DFT results

* InGaZnO₄ (amorphous, low density, 5.53 g/cm³), O atom (bonded to 1 In, 1 Ga and 1 Zn; 3.54 Å from the defect) at interstitial H (charge +1; as a hydroxyl; nearest metals Zn at 2.5 Å, Ga at 2.5 Å, Zn at 2.5 Å, Ga at 2.7 Å and Zn at 3.0 Å): DFT-r2SCAN (remark: such values missed their lab check; a learned potential made the glass) ¹⁷O NMR quadrupolar coupling parameter C_Q 5.48 MHz, electric field gradient asymmetry parameter 0.27